DFT results

PBE gives a (100)-oriented surface of tetragonal AlVO4 (space group I-4m2) (7.4-Å-thick slab) a surface energy of 0.1 J/m².
PBEsol predicts that a (11-20)-oriented surface of trigonal NbWC (space group P3m1) (7.7-Å-thick slab) has a surface energy of 3.6 J/m².
PBE+D3(BJ) gives a (110)-oriented surface of rocksalt AlN (5.7-Å-thick slab) (remark: doubtful: it includes the strain energy of another functional's geometry) a surface energy of 3.7 J/m².
PBEsol predicts that a (001)-oriented surface of monoclinic Ni3Sn4 (space group C2/m) (10.0-Å-thick slab) has a surface energy of 1.1 J/m².
r²SCAN gives a (110)-oriented surface of orthorhombic IrCo2Ni (space group Pmmm) (6.3-Å-thick slab) (remark: not the ground state; doubtful: it includes the strain energy of another functional's geometry) a surface energy of 2.1 J/m².
PBE gives the (100) surface of NaYZnN2 (space group I4mm) (3.5 Å film) a surface energy of 0.8 J/m².
SevenNet-0 (machine-learned potential) gives the (110) surface of MnFePdNi (space group P4mm) (3.8 Å film) a surface energy of 1.2 J/m².
r²SCAN predicts that a (001)-oriented surface of monoclinic Cr2TiS4 (space group C2/m) (15.8-Å-thick slab) (remark: doubtful: it includes the strain energy of another functional's geometry) has a surface energy of 1.2 J/m².
PBE predicts that a (0001)-oriented surface of ilmenite-type ZnSnO3 (9.5-Å-thick slab) has a surface energy of 0.3 J/m².
revPBE predicts that the (11-20) surface of CuInO2 (space group P3m1) (6.9 Å film) has a surface energy of 0.5 J/m².
LDA predicts that a (11-20)-oriented surface of hexagonal LiPt (space group P-6m2) (8.3-Å-thick slab) has a surface energy of 2.1 J/m².
PW91 predicts that a (110)-oriented surface of cubic LiNiCdIn (space group F-43m) (4.5-Å-thick slab) (remark: doubtful: it includes the strain energy of another functional's geometry) has a surface energy of 0.9 J/m².
r²SCAN predicts that a (010)-oriented surface of monoclinic ordered Ta0.5Nb0.5Al3 (space group C2/m) (5.7-Å-thick slab) (remark: doubtful: it includes the strain energy of another functional's geometry) has a surface energy of 2.2 J/m².
rSCAN predicts that a (110)-oriented surface of cubic Al (space group Fm-3m) (4.3-Å-thick slab) (remark: doubtful: it includes the strain energy of another functional's geometry) has a surface energy of 1.0 J/m². In experiments on Al (Fm-3m), the mean surface energy is 1.08 J/m² (polycrystal).
rigid-ion Morse (force field) predicts that the (010) surface of MgZn3O4 (space group Cm) (4.9 Å film) has a surface energy of 1.3 J/m².
MACE-MPA-0 (machine-learned potential) gives a (11-20)-oriented surface of trigonal Co2NiSi6 (space group P-3m1) (3.8-Å-thick slab) a surface energy of 1.5 J/m².
PBE gives a (10-10)-oriented surface of CdI2-type RhTe2 (13.5-Å-thick slab) (remark: doubtful: it includes the strain energy of another functional's geometry) a surface energy of 0.7 J/m².
PBE gives the (100) surface of NbNi3 (space group Pmmn) (4.3 Å film) a surface energy of 2.1 J/m².
PBE predicts that a (10-10)-oriented surface of trigonal Ti3CN2 (space group P-3m1) (7.8-Å-thick slab) (remark: doubtful: it includes the strain energy of another functional's geometry) has a surface energy of 3.1 J/m².
PBE gives a (11-20)-oriented surface of rhombohedral NaCrSe2 (space group R-3m) (5.6-Å-thick slab) (remark: doubtful: it includes the strain energy of another functional's geometry) a surface energy of 0.6 J/m².
EAM (force field) gives a (100)-oriented surface of orthorhombic TaMo (space group Cmmm) (8.0-Å-thick slab) a surface energy of 2.5 J/m².
LDA gives a (001)-oriented surface of rutile TiO2 (7.4-Å-thick slab) (remark: doubtful: it includes the strain energy of another functional's geometry) a surface energy of 2.1 J/m². When TiO2 (rutile, P42/mnm) is measured, the mean surface energy is 2.2 J/m² (calorimetry).
r²SCAN gives the (111) surface of L12 Pt3Zn (space group Pm-3m) (6.7 Å film) (remark: doubtful: it includes the strain energy of another functional's geometry) a surface energy of 1.5 J/m².
PBEsol gives a (111)-oriented surface of bcc Fe (10.5-Å-thick slab) a surface energy of 3.2 J/m². In experiments on Fe (δ, Im-3m), the mean surface energy is 1.91 J/m² (at melting point, in argon, zero creep).